Simulation summary

monoclinic potassium hexachlorostannate by LDA (remark: doubtful: it includes the strain energy of another functional's geometry) -> energy relative to the P4/mnc phase -0.290 meV/atom
cubic potassium hexabromostannate in #225 by PBE -> energy relative to the P4/mnc phase 9.71 meV/atom